Calculated properties

crystal & system & method & remark & change in atomic-sphere s occupancy Δns (same atom, with the defect minus without) \\
\hline
non-crystalline In–Ga–Zn oxide with [In]:[Ga]:[Zn] = 1:3:6 & Zn atom (with a share of the trapped electrons; neighbours O at 1.99, 2.13 and 2.15 Å; H at 2.20 Å; nearest metal Zn at 2.53 Å; 1.63 Å from the defect) at an O vacancy holding one H (charge -1; as H on metal; the missing O was bonded to 1 In, 1 Ga and 2 Zn; nearest metals Zn at 1.6 Å, Zn at 1.8 Å, Ga at 2.2 Å, In at 2.3 Å and Zn at 2.6 Å) & r2SCAN & a learned potential made the glass; it may ionize in a larger cell; metals trap two of the electrons, and in HSE06 such forms are almost never as stable as charge +1 & 0.07 \\
non-crystalline In–Ga–Zn oxide with [In]:[Ga]:[Zn] = 1:4:1 & In atom (with a share of the trapped electrons; neighbours O at 2.23, 2.33, 2.41 and 2.53 Å; nearest metal Ga at 3.05 Å; 3.9 Å from the defect) at interstitial H (charge -1; as a hydroxyl; nearest metals Ga at 2.3 Å, Ga at 2.5 Å, Ga at 2.5 Å, Ga at 2.6 Å and Ga at 2.7 Å) & r2SCAN & a learned potential made the glass; it may ionize in a larger cell; metals trap two of the electrons, and in HSE06 such forms are almost never as stable as charge +1 & 0.34 \\